Simulation summary

formula & space group & case & theory & remark & result \\
\hline
bare α-Al$_2$O$_3$ (0001) substrate & - & C atom (in C4H12NSi; bonded to 3 H and N; one of 2 alike) of reacted SiMe2(NMe2)2 (split into C4H12NSi (on Al and O) and C2H6N (on Al)), coverage = 0.73/nm2 & r2SCAN ΔSCF on r2SCAN+rVV10 geometries & not checked against measurements; other products may be lower & ΔE$_b$(C 1s) vs. C bound to 3 H and one N in gaseous (CH3)2Si[N(CH3)2]2 -0.13 eV \\
ferroelectric Pca2_1 Hf$_{0.5}$Zr$_{0.5}$O$_2$(001) film sandwiched between O-terminated IrO$_2$(100) electrodes under short-circuit conditions & - & 8 cation planes thick, ordered alloy, rutile IrO2 strained to fit the film, abrupt single-domain model, polarization counted from cubic fluorite, with 1/2 O added and 1/2 H added for each outermost cation at its top interface, at the top electrode & PBEsol on r2SCAN+rVV10 geometries & the same calculation in r2SCAN+rVV10 missed its lab check; sensitive to spin; includes any change in the interface's bonding & n-type SBH difference between polarization states (away from minus toward the electrode) 0.06 eV \\
reaction Hf(N(CH3)2)(NH2)(Cp)* + H* → Hf(NH2)(Cp)* + HN(CH3)2* on Hf/N-terminated HfN(100) & - & - & optB88-vdW//rev-vdW-DF2 & this method puts whole depositions too far uphill & ΔE of reaction with adsorbates at infinite separation 1.03 eV \\
CH$_3$C(CH$_2$)NCH$_2$ adsorbate on a Ni/Si-terminated NiSi(010) slab (bulk axes b < a < c) & - & - & optB88-vdW//rev-vdW-DF2 & the same calculation in rev-vdW-DF2 missed its lab check & adsorption energy ΔE$_{ads}$ (exothermic negative) -3.43 eV; formation energy relative to CH$_4$(g), NH$_3$(g) and H$_2$(g) 2.00 eV \\
tetragonal tungsten silicide & I4/mmm & P at a vacancy trap on the W sublattice & r2SCAN meta-GGA & not checked against measurements & log₁₀(N$_{vac}$/N$_{host}$) for a trapped P fraction of 0.5 at T = 100 °C -60.7; log₁₀(N$_{vac}$/N$_{host}$) for a trapped P fraction of 0.5 at T = 400 °C -34.0; log₁₀(N$_{vac}$/N$_{host}$) for a trapped P fraction of 0.5 at T = 800 °C -21.7 \\
amorphous indium gallium oxide with an atomic In:Ga ratio of 1:1 & - & O atom (bonded to 2 In and 1 Ga; 2.69 Å from the defect) (the lower in coupling of 2 such) at an O vacancy holding two H (charge 0; as two H on metals; the missing O was bonded to 3 In and 1 Ga; nearest metals In at 1.9 Å, In at 2.1 Å, Ga at 2.4 Å, In at 2.5 Å and In at 3.9 Å) & r2SCAN meta-GGA & such values missed their lab check; a learned potential made the glass & C_Q(¹⁷O) 4.42 MHz; electric field gradient asymmetry parameter 0.53 \\
V_O+NH near the interface of amorphous HfO$_2$ on amorphous InGa$_3$Zn$_2$O$_8$ & - & at a depth of 0.2 Å in amorphous HfO$_2$ from interface 1 & r2SCAN meta-GGA & one site in one model; shallow levels aren't counted; the passivant doesn't stay bonded at the defect; includes a wider rearrangement of the stack; a more oxidized form may be more stable & stable charge state at the a-InGa$_3$Zn$_2$O$_8$ VBM 6 e; equilibrium charge state at E$_F$ = E$_C$ in a-InGa$_3$Zn$_2$O$_8$ 4 e \\
amorphous indium gallium zinc oxide with an atomic ratio of In:Ga:Zn = 4:1:1 & - & In atom (bonded to 6 O at 2.14 to 2.25 Å), quenched structure 5, no defects & r2SCAN with semicore states & such values missed their lab check, which had only other elements; a learned potential made the glass & quadrupole coupling constant C_Q of ¹¹⁵In 172 MHz \\
amorphous In-Ga-Zn oxide (In:Ga:Zn = 1:1:2) & - & O atom (neighbours In at 2.05 Å (which has 6 O), In at 2.08 Å (6 O), In at 2.15 Å (6 O), Zn at 2.49 Å (5 O)), defect-free, quenched sample 5, 1 eV broadening, energy scale calibrated to ZnO's measured peak & r2SCAN with half a core hole & not checked against measurements; a learned potential made the glass & O K-edge XANES peak height (absolute cross section, peak 1 of 3) 0.97 Mb; σ$_{peak}$ (O K-edge, 2nd of 3 peaks) 1.11 Mb; O K-edge XAS peak height (absolute cross section, 3rd of 3 peaks) 0.84 Mb \\
H2O adsorbed on Ru(10-15) precovered with 0.6 cymene per nm² & - & 1.69 nm² cell, cymene: p-cymene & rev-vdW-DF2 & this method missed its lab check on clean surfaces; the search may have missed a lower arrangement of the layer; the clean surface's cell may differ in width & coverage-induced change in adsorption energy from the clean surface (positive if weaker) 0.02 eV \\
monoclinic hafnium(IV) oxide & - & defect pair of oxygen-site sulfur and oxygen-site sulfur, charge 0, on the O site with 3 Hf at 2.04 to 2.14 Å, atom: Hf with 5 O at 2.07 to 2.31 Å and 2 S at 2.39 to 2.43 Å, 2.4 Å from the defect & PBEsol ΔSCF on r2SCAN geometries & such values missed their lab check, which had only other elements; the frozen core may make Hf's shifts 10 to 20% too large & Hf 4f XPS chemical shift relative to the defect-free host -0.53 eV \\
rutile titanium(IV) oxide & P4$_2$/mnm & titanium-site manganese, charge -1, spin 2, about D2h symmetry, nucleus: Ti with 6 O at 1.89 to 2.00 Å, 2.9 Å from the atom with the most spin, mean of 2 alike & HSE06 hybrid DFT & - & net spin within the atom's Voronoi cell 0.019 electrons; s-projected spin magnetization within the atom's PAW sphere 0.001 electrons; integrated d spin density inside the atomic PAW sphere 0.019 electrons \\
Si dangling bond (backed by three N) with added Cl near the interface of SiO2 on Si3N4 (model 2) & - & at a depth of 2.3 Å in amorphous Si$_3$N$_4$ from interface 1 & HISS & one site in one model; the site was built around H, so may be tight; a lower structure may be missing; not checked against measurements & detachment energy of chlorine as a free atom, with the charge state staying at 0 4.30 eV; energy gain on capture of a free Cl atom (positive if bound), Fermi level at the a-Si$_3$N$_4$ valence band maximum 2.48 eV; E$_{bind}$ of Cl (isolated-atom reference, positive = stable against loss of the atom), E$_F$ at mid-gap of amorphous Si$_3$N$_4$ 4.30 eV; energy gain on capture of a free Cl atom (positive if bound), Fermi level at the a-Si$_3$N$_4$ conduction band minimum 2.36 eV \\
orthorhombic molybdenum hemicarbide & Pbcn & diffusion of interstitial platinum, a < c < b & r2SCAN meta-GGA & not checked against measurements; a lower, disordered structure isn't counted & migration energy along [001] 0.95 eV; activation energy for migration in three dimensions 1.78 eV; dissolution energy of Pt at the rate-limiting saddle point (reference: bulk platinum) 6.36 eV \\
amorphous In-Zn oxide (In:Zn = 5:1) & - & O atom (bonded to 2 In and 1 Zn; 2.79 Å from the defect) at an O vacancy (charge +2; the missing O was bonded to 2 In and 2 Zn; nearest metals Zn at 2.3 Å, In at 2.4 Å, In at 2.4 Å, Zn at 2.7 Å and In at 3.8 Å) & LAK on r2SCAN geometries & such values missed their lab check; a learned potential made the glass & C_Q(¹⁷O) 4.38 MHz \\
amorphous indium zinc oxide with an atomic In:Zn ratio of 1:2 & - & O atom (bonded to 4 In; 2.73 Å from the defect) at an O vacancy holding one H (charge -1; as H on metal; the missing O was bonded to 2 In and 2 Zn; nearest metals Zn at 1.9 Å, In at 2.1 Å, Zn at 2.4 Å, In at 2.5 Å and Zn at 2.9 Å) & HSE06 on r2SCAN geometries & such values missed their lab check; a learned potential made the glass; it may ionize in a larger cell; metals trap two of the electrons, and in HSE06 such forms are almost never as stable as charge +1; includes a lasting rearrangement of the glass & C_Q(¹⁷O) 1.11 MHz \\
orthorhombic Hf$_{0.5}$Zr$_{0.5}$O$_2$ sandwiched between two TiN(111) electrodes & - & Ti atom (bonded to 3 N at 2.07 to 2.13 Å, 1 O at 2.16 Å and 1 Hf at 3.43 Å; 2.0 Å from the defect's centre; in the electrode's outer plane that the polarization points away from) at an O vacancy (1.4 Å outside the electrode's outer plane that the polarization points away from) in a stack & r2SCAN ΔSCF & atoms' shifts narrowly missed their lab check; one small model of the interface; the stack's own moments are left out & Ti 2p3/2 BE (vs. E$_F$, calibrated to one measured line) 454.74 eV; ΔE$_B$(Ti 2p) relative to the electrode-interior average without the defect -0.37 eV \\
amorphous indium gallium zinc oxide with an atomic ratio of In:Ga:Zn = 2:3:1 & - & O atom (neighbours Ga at 1.81 Å (which has 4 O), In at 2.11 Å (5 O), In at 2.18 Å (5 O)), melt-quench model no. 7, without defects, 1 eV smearing, energy calibration from the experimental ZnO peak position & r2SCAN with half a core hole & such values missed their lab check; a learned potential made the glass & O K-edge absorption onset at a cross section of 0.25 Mb 531.97 eV; center of gravity of the O K-edge absorption from 528 to 548 eV 538.83 eV; position of the 1st of 2 absorption peaks at the O K edge 533.7 eV; position of the 2nd of 2 oxygen K-edge absorption peaks 538.6 eV \\
CH$_3$F/CoSi$_2$(110) with mixed Co/Si termination & - & - & rev-vdW-DF2 & this method missed its lab check & adsorption energy ΔE$_{ads}$ (exothermic negative) -0.27 eV; formation energy relative to CH$_4$(g), HF(g) and H$_2$(g) 0.84 eV \\
tetragonal N$_2$TaTi & I4$_1$/amd & gallium in an interstitial position, atomically ordered alloy & PBEsol on r2SCAN geometries & not checked against measurements; it pushes an atom of N off its site & heat of solution of Ga from bulk gallium 9.57 eV \\
aluminium arsenide & - & defect pair of arsenic-site oxygen and arsenic-site carbon, charge 0, atom: Al with 1 C at 1.94 Å and 2 As at 2.45 Å, 1.9 Å from the defect & r2SCAN ΔSCF & such values missed their lab check, which had only other elements; one k-point can split like atoms by about 0.3 eV & Al 2p XPS chemical shift relative to the defect-free host 0.52 eV; initial-state Al 2p binding-energy shift with respect to the pristine crystal 0.40 eV; final-state relaxation contribution to the Al 2p BE shift from the perfect-lattice value 0.12 eV \\
β-Ga$_2$O$_3$(010), hydroxylated, terminal OH 5.8 nm⁻², bridging OH 5.8 nm⁻² & - & reaction O-H* + O-Ga(OH)2* → (O)2Ga(OH)* + H2O (condensation; following O-H* + GaMe3 → O-GaMe2* + CH4 and then O-GaMe2* + H2O → O-GaMe(OH)* + CH4 and then O-GaMe(OH)* + H2O → O-Ga(OH)2* + CH4; the grafted Ga is bonded to one O and one OH of the surface), slab model with a 1.37 nm² lateral cell & r2SCAN+rVV10 & - & QTAIM (Bader) charge of the reacting Ga atom at the transition state 2.01 e \\
bare Mo(110) & - & band of the antisymmetric deformation of CH3 bonded to C (the lower in wavenumber of 2 such; one mode per cell) at the reacting site after the step ZnEt2 → ZnEt* + Et*, 1.1 nm² cell & rev-vdW-DF2 & not checked against measurements; the product may have lower forms & out-of-plane IR intensity per cell 0.0 km/mol \\
gaseous MnMe2 & - & name: dimethylmanganese & G0W0@ωB97X-D3(BJ)//ωB97X-D3(BJ) & not checked against measurements & E$_B$ of occupied level 1 (numbered from the HOMO, degenerate levels grouped) 8.9 eV; E$_B$ of occupied level 2 (numbered from the HOMO, degenerate levels grouped) 10.1 eV; E$_B$ of occupied level 3 (numbered from the HOMO, degenerate levels grouped) 10.7 eV; E$_B$ of occupied level 4 (numbered from the HOMO, degenerate levels grouped) 12.0 eV; E$_B$ of occupied level 5 (numbered from the HOMO, degenerate levels grouped) 12.9 eV; E$_B$ of occupied level 6 (numbered from the HOMO, degenerate levels grouped) 13.1 eV \\